{"formula": "KAg3Te2", "sg": "P-3m1", "xc": "HSEsol", "calculated band gap [eV]": 2.04}
{"formula": "Hf4Ta2O13", "sg": "#5", "xc": "hybrid DFT (HSE06)", "calculated band gap [eV]": 4.87}
{"formula": "LiCuO2", "sg": "#227", "xc": "r²SCAN+rVV10", "energy above competing phases [meV/atom]": 18}
{"formula": "Ca2Fe2O5", "sg": "Pmc21", "xc": "DFT (r2SCAN)", "energy of formation [eV/atom]": -2.41, "lab value": "Ca2Fe2O5 (Pnma): formation enthalpy = -511.3 kcal/mol (298 K)"}
{"formula": "K2Be2Ir2O9", "sg": "#164", "xc": "DFT (r2SCAN)", "volume [Å³/atom]": 12.5}
{"formula": "Mn3Hf2N4", "sg": "#8", "xc": "DFT (r2SCAN)", "energy of formation [eV/atom]": -1.14}
{"formula": "Ra2MgUO6", "sg": "#166", "xc": "DFT (r2SCAN)", "density [g/cm³]": 8.40, "energy above competing phases [meV/atom]": 42, "cohesive energy [eV/atom]": 5.91}
{"formula": "HoAu2", "sg": "#74", "xc": "DFT (PBE)", "energy of formation [eV/atom]": -0.78}